DFT results

Compound & System & Theory & Remark & Transition level above valence band of amorphous InGa3Zn2O8 (+1/0) [eV] \\
\hline
N-on-O substitutional defect near the amorphous Al$_2$O$_3$/amorphous InGa$_3$Zn$_2$O$_8$ heterointerface & interface 1, depth 6.3 Å into a-InGa$_3$Zn$_2$O$_8$, CN(Ga) = 1, CN(In) = 2, CN(Zn) = 1 & r2SCAN meta-GGA & one site in one model; a metastable level in HSE06; the glass itself may hold the carrier; not converged with the cell's size; the same calculation in HSE06 missed its lab check & 1.13 \\